Experimentally, PtFe (L1_0, P4/mmm) has a saturation moment per atom of 1.7 μB (approximate value, magnetometry). According to revPBE, rhombohedral PtFe (R$\bar{3}$m, no. 166) has a net magnetization of 1.57 μ_B/atom.
At the GGA-PBE level, tetragonal RbMnTe$_{2}$ (I$\bar{4}$m2, no. 119) (under biaxial strain of -1.5% in the (001) plane) shows a net magnetization of 1.00 μ_B/atom.
At the GGA-PBE level, orthorhombic CdMnTe$_{2}$ (Pmmm, no. 47) shows a net magnetization of 0.00 μ_B/atom.
According to WC, orthorhombic Hf$_{2}$CoNi$_{3}$Si$_{4}$ (C222, no. 21) (under biaxial strain of -2.25% in the (100) plane) has a net magnetization of 0.05 μ_B/atom.
According to GGA-PBEsol, a sheet of MnP2GeSe6 has a net magnetization of 0.50 μ_B/atom.
At the LDA+U level, monoclinic CdMnO$_{2}$ (C2/m, no. 12) shows a net magnetization of 0.00 μ_B/atom.
According to HSE, cubic La$_{2}$RuCoO$_{6}$ (Fm$\bar{3}$m, no. 225) has a net magnetization of 0.50 μ_B/atom.
At the LDA level, Cr<sub>3</sub>CuN (No. 115) (on the lattice of Cr3AgN) shows a net magnetization of 0.00 μ_B/atom.